Computed values

| crystal | space group | method | result |
|---|---|---|---|
| intermetallic Mg₂AuZn | Cmcm, No. 63 | r²SCAN | size of the Zn NMR quadrupolar coupling CQ 18.7 MHz; Zn NQR frequency ν_NQR (highest line) 5.19 MHz |
| cobalt ruthenium phosphide (CoRuP₄) | P2/m, No. 10 | r²SCAN | size of the Ru NMR quadrupolar coupling CQ 191 MHz; Ru NQR frequency ν_NQR (highest line) 51.4 MHz |